Calculated properties

formula, symmetry, experimental value, functional, result
NiAs-type cobalt monoantimonide, "P63/mmc, hexagonal", "density = 8.8 g/cm³ (hexagonal, 298 K)", r2SCAN, mass per unit volume 8.97 g/cm^3; N(EF) 0.489 per eV per atom
TlCs2SbI6, "R-3, rhombohedral", -, r2SCAN, mass per unit volume 4.55 g/cm^3; atomization energy per atom 2.39 eV per atom